DFT results

Crystal & Symmetry & System & Functional & Result \\
\hline
cubic ZrFeIrIn & F$\bar{4}$3m, No. 216 & at the lattice parameters of TiFeIrIn & r2SCAN & mean distance to the nearest neighbour 2.676 Å; mean distance from the Zr site to its 8 nearest neighbours 2.676 Å \\
orthorhombic TiNi$_{5}$ & Cmmm, No. 65 & -1% strain applied along the [001] axis & HSE06 & computed band gap 0.00 eV \\
tetragonal AgInSn$_{2}$ & P4/mmm, No. 123 & under +2.25% shear between [100] and [001] & PET-OMat-S (machine-learned potential) & energy relative to the unstrained cell 0.855 meV/atom; shear stress 0.482 GPa \\
monoclinic CdHgSe$_{2}$ & Cm, No. 8 & -0.75% (001) biaxial strain & r2SCAN & longest distance from Cd to its first shell of neighbours 2.657 Å; strain normal to the (001) plane 0.930 % \\